crystal  symmetry  theory  shortest bond length from Pd to its first coordination sphere [Å]  longest Pd–X distance (X = first-shell neighbor) [Å]
Y3Cu2Pd2Ga4  Cm  DFT-r2SCAN  2.557  3.098
monoclinic Pd$_{4}$Nb$_{4}$Si$_{3}$Ge  Pm, No. 6  DFT-r2SCAN  2.382  3.107
monoclinic PtPd$_{2}$C$_{2}$  C2, No. 5  DFT-r2SCAN  2.032  2.207
monoclinic Pd$_{5}$Fe$_{2}$  C2/c, No. 15  DFT-PBEsol  2.604  2.923
monoclinic CuPdRh$_{6}$  C2/m, No. 12  DFT-r2SCAN  2.677  2.705
monoclinic NiPdGe$_{2}$  P2$_{1}$/m, No. 11  DFT-r2SCAN  2.496  2.950
monoclinic PdCo$_{4}$Fe$_{3}$  Pm, No. 6  DFT-PBEsol  2.536  3.023
monoclinic In$_{5}$AgAuPd$_{5}$  Cm, No. 8  DFT-r2SCAN  2.727  2.883